DFT results

ordered LuIBr₀.₅Cl₁.₅ (C2, no. 5) was studied in r2SCAN+rVV10, where its crystallographic density Dx equals 3.71 g/cm3, its formation energy with respect to competing phases equals 50 meV/atom and its E_coh per atom equals 4.30 eV atom⁻¹.
elpasolite Cs2KAlF6 (Fm-3m) was studied in r²SCAN, where its crystallographic density Dx equals 4.25 g/cm3, its formation energy with respect to competing phases equals -34 meV/atom and its E_coh per atom equals 4.57 eV atom⁻¹.
Within r2SCAN+U, Cl₆MnRe (P3̄1m, no. 162) is found to have a crystallographic density Dx of 3.44 g/cm3 and a formation energy with respect to competing phases of 39 meV/atom.
Within r2SCAN+rVV10, BaPbBr4 (I41/amd) is found to have a crystallographic density Dx of 5.26 g/cm3, a formation energy with respect to competing phases of 43 meV/atom and an E_coh per atom of 3.64 eV atom⁻¹.
Within r²SCAN, Li2SnGe2O7 (C2/c) is found to have a crystallographic density Dx of 4.83 g/cm3, a formation energy with respect to competing phases of 58 meV/atom and an E_coh per atom of 4.77 eV atom⁻¹.
Within r²SCAN, MgMnO₆TiV (P1, no. 1) is found to have a crystallographic density Dx of 4.42 g/cm3, a formation energy with respect to competing phases of 12 meV/atom and an E_coh per atom of 5.94 eV atom⁻¹.
IrLi₄O₆Zn (C2, no. 5) was studied in r²SCAN, where its crystallographic density Dx equals 5.84 g/cm3, its formation energy with respect to competing phases equals 19 meV/atom and its E_coh per atom equals 4.32 eV atom⁻¹.
Within GGA-PBE, BF₆Li₃ (P2₁/m, no. 11) is found to have a crystallographic density Dx of 2.42 g/cm3, a formation energy with respect to competing phases of 57 meV/atom and an E_coh per atom of 4.71 eV atom⁻¹.
Fe2CrVO6 (R3) was studied in r2SCAN+U, where its crystallographic density Dx equals 5.14 g/cm3 and its formation energy with respect to competing phases equals 10 meV/atom.
In experiments on ZrGeTe (P4/nmm), the density is 7.66 g/cm³ (tetragonal, X-ray density). ZrGeTe (P4/nmm) was studied in optB86b-vdW, where its crystallographic density Dx equals 7.46 g/cm3 and its electronic DOS g(EF) equals 0.19 per eV per atom.
La₂S₃SnTh (Cc, no. 9) was studied in r2SCAN+rVV10, where its crystallographic density Dx equals 6.80 g/cm3, its formation energy with respect to competing phases equals 169 meV/atom and its E_coh per atom equals 5.83 eV atom⁻¹.
PbPdO2 (Imma) (no spin) was studied in GGA-PBE, where its crystallographic density Dx equals 9.11 g/cm3, its E_coh per atom equals 4.02 eV atom⁻¹ and its electronic DOS g(EF) equals 0.05 per eV per atom.
F₆MgNi (R3̄, no. 148) was studied in r2SCAN+U, where its crystallographic density Dx equals 3.73 g/cm3 and its formation energy with respect to competing phases equals -45 meV/atom.
When O6P2Sn (amorphous) is measured, the density is 3.38 g/cm³ (296 K). O₆P₂Sn (C2, no. 5) was studied in GGA-PBE, where its crystallographic density Dx equals 1.87 g/cm3, its formation energy with respect to competing phases equals 21 meV/atom and its E_coh per atom equals 5.15 eV atom⁻¹.
In experiments on LiGaGe2Se6 (orthorhombic, Fdd2), the density is 4.384 g/cm³ (93 K, X-ray density). Within GGA-PBE, LiGaGe2Se6 (Cc) is found to have a crystallographic density Dx of 3.91 g/cm3, a formation energy with respect to competing phases of 21 meV/atom and an E_coh per atom of 3.25 eV atom⁻¹.
Within r2SCAN+rVV10, BiKSr (Pnma, no. 62) is found to have a crystallographic density Dx of 4.53 g/cm3, a formation energy with respect to competing phases of -38 meV/atom and an E_coh per atom of 2.69 eV atom⁻¹.